DFT results

Crystal & Space group & Functional & Result \\
\hline
thallium(I) orthoborate (Tl3BO3) & P63/m & r2SCAN & one-dimensional r.m.s. amplitude of vibration of thallium atoms at 0 K 0.042 angstrom; one-dimensional r.m.s. amplitude of vibration of boron atoms at 0 K 0.058 angstrom; one-dimensional r.m.s. amplitude of vibration of oxygen atoms at 0 K 0.070 angstrom \\
K4Al3Si3O12Cl & P-43n & r2SCAN & one-dimensional r.m.s. amplitude of vibration of potassium atoms at 0 K 0.060 angstrom; one-dimensional r.m.s. amplitude of vibration of aluminum atoms at 0 K 0.043 angstrom; one-dimensional r.m.s. amplitude of vibration of silicon atoms at 0 K 0.041 angstrom; one-dimensional r.m.s. amplitude of vibration of oxygen atoms at 0 K 0.061 angstrom; one-dimensional r.m.s. amplitude of vibration of chlorine atoms at 0 K 0.073 angstrom \\
francium potassium fluoride FrK4F5 & C2/m & r2SCAN & one-dimensional r.m.s. amplitude of vibration of francium atoms at 0 K 0.041 angstrom; one-dimensional r.m.s. amplitude of vibration of potassium atoms at 0 K 0.062 angstrom; one-dimensional r.m.s. amplitude of vibration of fluorine atoms at 0 K 0.076 angstrom \\
Si7C & P-43m & r2SCAN & one-dimensional r.m.s. amplitude of vibration of silicon atoms at 0 K 0.047 angstrom; one-dimensional r.m.s. amplitude of vibration of carbon atoms at 0 K 0.056 angstrom \\
intermetallic Y3Ag2Al7 & R-3m & r2SCAN & one-dimensional r.m.s. amplitude of vibration of yttrium atoms at 0 K 0.039 angstrom; one-dimensional r.m.s. amplitude of vibration of silver atoms at 0 K 0.041 angstrom; one-dimensional r.m.s. amplitude of vibration of aluminum atoms at 0 K 0.052 angstrom \\
aluminum monoselenide (AlSe) & P-6m2 & r2SCAN+rVV10 & one-dimensional r.m.s. amplitude of vibration of aluminum atoms at 0 K 0.055 angstrom; one-dimensional r.m.s. amplitude of vibration of selenium atoms at 0 K 0.046 angstrom \\
AgCu2PS4 & Pmn21 & r2SCAN & one-dimensional r.m.s. amplitude of vibration of silver atoms at 0 K 0.053 angstrom; one-dimensional r.m.s. amplitude of vibration of copper atoms at 0 K 0.054 angstrom; one-dimensional r.m.s. amplitude of vibration of phosphorus atoms at 0 K 0.046 angstrom; one-dimensional r.m.s. amplitude of vibration of sulfur atoms at 0 K 0.051 angstrom \\
intermetallic BaAg2Sn2 & I4/mmm & r2SCAN & one-dimensional r.m.s. amplitude of vibration of barium atoms at 0 K 0.041 angstrom; one-dimensional r.m.s. amplitude of vibration of silver atoms at 0 K 0.050 angstrom; one-dimensional r.m.s. amplitude of vibration of tin atoms at 0 K 0.044 angstrom \\
ScRuSbO6 & P42nm & r2SCAN & one-dimensional r.m.s. amplitude of vibration of scandium atoms at 0 K 0.040 angstrom; one-dimensional r.m.s. amplitude of vibration of ruthenium atoms at 0 K 0.029 angstrom; one-dimensional r.m.s. amplitude of vibration of antimony atoms at 0 K 0.028 angstrom; one-dimensional r.m.s. amplitude of vibration of oxygen atoms at 0 K 0.053 angstrom \\
CaFe3O(PO4)3 & P21/m & r2SCAN+U & one-dimensional r.m.s. amplitude of vibration of calcium atoms at 0 K 0.050 angstrom; one-dimensional r.m.s. amplitude of vibration of iron atoms at 0 K 0.040 angstrom; one-dimensional r.m.s. amplitude of vibration of phosphorus atoms at 0 K 0.040 angstrom; one-dimensional r.m.s. amplitude of vibration of oxygen atoms at 0 K 0.059 angstrom \\
calcium arsenide Ca3As4 & Fdd2 & r2SCAN+rVV10 & one-dimensional r.m.s. amplitude of vibration of calcium atoms at 0 K 0.053 angstrom; one-dimensional r.m.s. amplitude of vibration of arsenic atoms at 0 K 0.045 angstrom \\
lithium chromium tin sulfide LiCrSnS4 & Imma & r2SCAN & one-dimensional r.m.s. amplitude of vibration of lithium atoms at 0 K 0.088 angstrom; one-dimensional r.m.s. amplitude of vibration of chromium atoms at 0 K 0.042 angstrom; one-dimensional r.m.s. amplitude of vibration of tin atoms at 0 K 0.037 angstrom; one-dimensional r.m.s. amplitude of vibration of sulfur atoms at 0 K 0.050 angstrom \\
tychite (Na6Mg2(CO3)4(SO4)) & - & r2SCAN & one-dimensional r.m.s. amplitude of vibration of sodium atoms at 0 K 0.068 angstrom; one-dimensional r.m.s. amplitude of vibration of magnesium atoms at 0 K 0.052 angstrom; one-dimensional r.m.s. amplitude of vibration of carbon atoms at 0 K 0.051 angstrom; one-dimensional r.m.s. amplitude of vibration of sulfur atoms at 0 K 0.047 angstrom; one-dimensional r.m.s. amplitude of vibration of oxygen atoms at 0 K 0.063 angstrom \\
barium bismuth scandium oxide Ba2BiScO6 & Fm-3m & r2SCAN & one-dimensional r.m.s. amplitude of vibration of barium atoms at 0 K 0.037 angstrom; one-dimensional r.m.s. amplitude of vibration of bismuth atoms at 0 K 0.025 angstrom; one-dimensional r.m.s. amplitude of vibration of scandium atoms at 0 K 0.039 angstrom; one-dimensional r.m.s. amplitude of vibration of oxygen atoms at 0 K 0.064 angstrom \\
barium gallate (BaGa2O4) & Cmc21 & r2SCAN & one-dimensional r.m.s. amplitude of vibration of barium atoms at 0 K 0.038 angstrom; one-dimensional r.m.s. amplitude of vibration of gallium atoms at 0 K 0.038 angstrom; one-dimensional r.m.s. amplitude of vibration of oxygen atoms at 0 K 0.061 angstrom \\
Sc4Ge2O & I4/mmm & r2SCAN & one-dimensional r.m.s. amplitude of vibration of scandium atoms at 0 K 0.049 angstrom; one-dimensional r.m.s. amplitude of vibration of germanium atoms at 0 K 0.042 angstrom; one-dimensional r.m.s. amplitude of vibration of oxygen atoms at 0 K 0.063 angstrom \\
Ac2O2Se & P-3m1 & r2SCAN & one-dimensional r.m.s. amplitude of vibration of actinium atoms at 0 K 0.029 angstrom; one-dimensional r.m.s. amplitude of vibration of oxygen atoms at 0 K 0.060 angstrom; one-dimensional r.m.s. amplitude of vibration of selenium atoms at 0 K 0.042 angstrom \\
ThPo2Br2 & C2/m & r2SCAN+rVV10 & one-dimensional r.m.s. amplitude of vibration of thorium atoms at 0 K 0.034 angstrom; one-dimensional r.m.s. amplitude of vibration of polonium atoms at 0 K 0.038 angstrom; one-dimensional r.m.s. amplitude of vibration of bromine atoms at 0 K 0.051 angstrom \\
Ag2HgGeTe3Se & Cm & r2SCAN+rVV10 & one-dimensional r.m.s. amplitude of vibration of silver atoms at 0 K 0.057 angstrom; one-dimensional r.m.s. amplitude of vibration of mercury atoms at 0 K 0.050 angstrom; one-dimensional r.m.s. amplitude of vibration of germanium atoms at 0 K 0.045 angstrom; one-dimensional r.m.s. amplitude of vibration of tellurium atoms at 0 K 0.044 angstrom; one-dimensional r.m.s. amplitude of vibration of selenium atoms at 0 K 0.048 angstrom \\
BaCa2F6 & C2/m & r2SCAN & one-dimensional r.m.s. amplitude of vibration of barium atoms at 0 K 0.042 angstrom; one-dimensional r.m.s. amplitude of vibration of calcium atoms at 0 K 0.049 angstrom; one-dimensional r.m.s. amplitude of vibration of fluorine atoms at 0 K 0.073 angstrom \\
hexagonal FeInO3 & - & r2SCAN+U & one-dimensional r.m.s. amplitude of vibration of iron atoms at 0 K 0.038 angstrom; one-dimensional r.m.s. amplitude of vibration of indium atoms at 0 K 0.033 angstrom; one-dimensional r.m.s. amplitude of vibration of oxygen atoms at 0 K 0.053 angstrom \\
Ca2SiB2O7 & P-421m & r2SCAN & one-dimensional r.m.s. amplitude of vibration of calcium atoms at 0 K 0.045 angstrom; one-dimensional r.m.s. amplitude of vibration of silicon atoms at 0 K 0.039 angstrom; one-dimensional r.m.s. amplitude of vibration of boron atoms at 0 K 0.051 angstrom; one-dimensional r.m.s. amplitude of vibration of oxygen atoms at 0 K 0.052 angstrom \\
Sr2BiIn3O8 & R3m & r2SCAN & one-dimensional r.m.s. amplitude of vibration of strontium atoms at 0 K 0.040 angstrom; one-dimensional r.m.s. amplitude of vibration of bismuth atoms at 0 K 0.032 angstrom; one-dimensional r.m.s. amplitude of vibration of indium atoms at 0 K 0.035 angstrom; one-dimensional r.m.s. amplitude of vibration of oxygen atoms at 0 K 0.058 angstrom \\
strontium rhodium oxide Sr3Rh2O6 & R-3c & r2SCAN & one-dimensional r.m.s. amplitude of vibration of strontium atoms at 0 K 0.039 angstrom; one-dimensional r.m.s. amplitude of vibration of rhodium atoms at 0 K 0.032 angstrom; one-dimensional r.m.s. amplitude of vibration of oxygen atoms at 0 K 0.056 angstrom \\